DFT results

Compound  Symmetry  Functional  Direction-averaged hole mass m_h (harmonic mean) [m_e]
tetragonal KO4Br  I41/a, tetragonal  PBEsol  6.742